Calculated properties

Calculations on gaseous SiMe2Cl2⁺ (doublet, cation of: dichlorodimethylsilane) with ωB97X-D3(BJ) yield a θ_Cl-Si-Cl of 115 °.